Formula; Space group; System; Theory; Surface energy σ [J/m^2]
Ag3Cu4; I4/mmm, No. 139; (100) surface, 7.1 Å film; MACE-MPA-0 (machine-learned potential); 1.08